Compound	Symmetry	Theory	DOS near EF (about ±0.2 eV) [states/eV per atom]	avg. Fermi velocity vF [10⁵ m/s]	Free-carrier plasma energy averaged over all directions [eV]	Direction-averaged resistivity scaling figure of merit (ρ0λ) [10⁻¹⁶ Ω m²]
TaW	Cmmm	GGA-PBEsol	0.728	6.661	7.937	6.376